Computed values

Calculations on Ru in an interstitial position (Ru_i) in rhombohedral LaAlO3 with DD-RSH-CAM yield a Ru–O nearest-neighbour bond length for charge 0 of 2.08 Å.

Calculations on Ru on Ti's site in rhombohedral BaTiO3 (R3m) with r2SCAN yield a Ru–O nearest-neighbour bond length for charge +1 of 1.94 Å, a ruthenium displacement from the lattice site in the +1 charge state of 0.11 Å, a Ru–O nearest-neighbour bond length for charge 0 of 1.92 Å, a ruthenium displacement from the lattice site in the 0 charge state of 0.12 Å, a Ru–O nearest-neighbour bond length for charge -1 of 2.05 Å and a ruthenium displacement from the lattice site in the -1 charge state of 0.18 Å.